DFT results

HISS run on Zr2AlIn (I4/mmm), on the lattice of Zr2ZnIn finished: density of electronic states g(E) within roughly 0.2 eV on either side of the Fermi level = 0.513 states/eV per atom, Fermi velocity averaged over the Fermi surface = 5.940 10⁵ m/s
GGA-PBEsol run on Ca2Zn2SiAl (P-6m2) finished: basal-plane ρλ = 17.54 10⁻¹⁶ Ω m², out-of-plane (c-axis) ρλ product = 12.01 10⁻¹⁶ Ω m², polycrystalline Poisson's ratio ν (Hill average) = 0.203, longitudinal wave velocity of the polycrystalline aggregate = 5.357 km s⁻¹, S-wave velocity of the polycrystalline material = 3.270 km s⁻¹, θ_D from the mean sound velocity = 391.3 K
SevenNet-l3i5 (machine-learned potential) run on Cs2KRbAgAuP2 (P1) finished: incompressibility = 14 GPa
MACE-MPA-0 (machine-learned potential) run on Ti2TaGe2Si4 (C222) finished: ΔH_f = -0.45 eV atom⁻¹
GGA-PBEsol run on YMo5 (P4/mmm) finished: out-of-plane (c-axis) ρλ product = 18.28 10⁻¹⁶ Ω m²
r²SCAN run on SiSe2 (I-42d), +3.6% biaxial strain in the (001) plane finished: a-axis lattice constant = 6.098 Å, unit cell dimension c = 8.816 Å, ρ = 3.769 g cm⁻³, mean nearest-neighbor separation = 2.293 Å, minimum distance from Se to its nearest neighbors = 2.293 Å, d_max from Se to its first coordination shell = 2.293 Å; vs experiment: unstrained SiSe2 (Ibam): density = 3.65 g/cm³
r²SCAN run on Ag4RhNi (I422) finished: magnetization M = 0.21 Bohr magnetons per atom
r²SCAN run on Ni5Sn (C2/m) finished: lowest ω_opt(Γ) (< 0 if imaginary) = 112.8 cm^-1
TASK run on TiMoCu (P4/nmm), -1.5% isotropic strain within the (100) plane finished: density of electronic states g(E) within roughly 0.2 eV on either side of the Fermi level = 0.453 states/eV per atom
HSE run on MgMoN2 (P63/mmc) finished: calculated E_g = 1.26 eV
PET-MAD-S 1.6 (machine-learned potential) run on K4Ca2Cd2BiSb3 (Fmm2) finished: incompressibility = 21 GPa
MACE-MPA-0 (machine-learned potential) run on Ba2Sc2AsP (Imma) finished: Voigt–Reuss–Hill shear modulus = 11.90 GPa, Young's modulus (Voigt–Reuss–Hill average) = 32.17 GPa, largest normal-mode wavenumber at the simulation cell's Brillouin-zone center = 257.9 cm^-1, energy of mixing ΔE_mix (reference states: BaScAs and BaScP, both in space group P4/nmm) = -6.159 meV atom⁻¹, polycrystalline Poisson's ratio ν (Hill average) = 0.352, longitudinal wave velocity of the polycrystalline aggregate = 3.644 km s⁻¹
N12-SX run on Ag2GaBO4 (I-4) finished: calculated E_g = 2.00 eV
HSE run on Cd3Mn2SeTe4 (I-4m2) (remark: not the ground state) finished: calculated E_g = 1.48 eV
r²SCAN run on NaSr2LaSe4 (P2/m), -1% isotropic strain within the (001) plane finished: average volume per atom = 29.2 Å3/atom
HSE run on K3LiO2 (Ibam) finished: ΔH_f = -1.12 eV atom⁻¹